HSE06 hybrid DFT run on Rb6TiF12 (R-3, No. 148) finished: computed electronic band gap = 0.00 eV
r2SCAN meta-GGA run on ZrAl2Ge (I4/mmm) finished: interband ε2 averaged over 800–2500 nm = 24